Within DFT-r2SCAN, the Ga<sub>Al</sub>–H<sub>i</sub> center in α-Al<sub>2</sub>O<sub>3</sub> (spin magnetic moments of 0 and 1 μB in charge states -1 and -2, respectively) is found to have a mass-weighted displacement ΔQ between the charge states (-1/-2) of 2.23 amu^½ Å and a largest displacement of an atom between the charge states (-1/-2) of 0.18 Å. Within DD-r2SCAN, the In<sub>Sn</sub> defect in cassiterite (O<sub>2</sub>Sn) (spin magnetic moments of 2 and 1 μB in charge states +1 and 0, respectively) is found to have a mass-weighted displacement ΔQ between the charge states (+1/0) of 3.50 amu^½ Å and a largest displacement of an atom between the charge states (+1/0) of 0.18 Å. Cd on Zr's site in monoclinic ZrO2 [P21/c] (net spin 1 μB at charge -1 and 0 μB at charge -2) was studied in HISS (remark: one charge is never the lowest (negative U)), where its mass-weighted displacement ΔQ between the charge states (-1/-2) equals 2.74 amu^½ Å and its largest displacement of an atom between the charge states (-1/-2) equals 0.17 Å. Within DD-r2SCAN, the Ta<sub>Al</sub> defect in wurtzite AlN [#186] (spin magnetic moments of 1 and 2 μB in charge states +1 and 0, respectively) is found to have a mass-weighted displacement ΔQ between the charge states (+1/0) of 1.88 amu^½ Å and a largest displacement of an atom between the charge states (+1/0) of 0.12 Å. As on Si's site next to interstitial F in diamond cubic Si [Fd-3m] (net spin 0 μB at charge +2 and 1 μB at charge +1) was studied in HISS (remark: one charge is never the lowest (negative U); the pair isn't bound at some charges), where its mass-weighted displacement ΔQ between the charge states (+2/+1) equals 1.80 amu^½ Å and its largest displacement of an atom between the charge states (+2/+1) equals 0.23 Å. Within DFT-HSE06, the Rh<sub>Hf</sub> defect in HfO<sub>4</sub>Zr [#7] (spin magnetic moments of 1 and 0 μB in charge states 0 and -1, respectively) is found to have a mass-weighted displacement ΔQ between the charge states (0/-1) of 1.78 amu^½ Å and a largest displacement of an atom between the charge states (0/-1) of 0.15 Å.